| Formula | Theory | Remark | Reaction threshold energy from thermochemistry at 0 K [eV] |
|---|---|---|---|
| the gas-phase dissociative electron attachment e⁻ + InCl2(OSiMe3) → InCl(OSiMe3) + Cl⁻ | B2GP-PLYP-D3(BJ)//ωB97X-D3(BJ) | not checked against measurements | 0.18 |